DFT results

Crystal, Space group, System, Functional, Remark, Electron affinity (EA) [eV]
(110) orthorhombic AgS₄ScSn surface, Imma, "a half-occupied layer of Ag termination above 2 S, from the bulk band edges", r2SCAN, -, 5.45
(113̄) monoclinic NaO₆OsPr₂ surface, P2₁/c, "O termination above 2 O, from the bulk band edges", r2SCAN, 4f levels left out, 3.39
(100) tetragonal Ga₃Ru surface, P4₂/mnm, "a half-occupied layer of Ga termination above RuGa₂, from the bulk band edges", r2SCAN, -, 4.21
(101̄2) trigonal AgScSe₂ surface, P3̄m1, "Se termination above AgSc, from the bulk band edges", HSE06, -, 4.22
Ag2In2Se3S, C2, "(001) surface, ending in Se over In, from the bulk band edges", r2SCAN+rVV10, -, 5.19
(101) tetragonal P₄PdSi₃ surface, I4̄2m, "a half-occupied layer of Pd termination above P, from the bulk band edges", HSE06, -, 5.14
(011) orthorhombic BaO₃ surface, Aea2, "a half-occupied layer of O termination above a half-occupied layer of Ba and O, from the bulk band edges", r2SCAN, -, 1.16
Zn2TiO4, P4322, "(110) surface, ending in half a plane of Zn over O, from the bulk band edges", r2SCAN, -, 3.68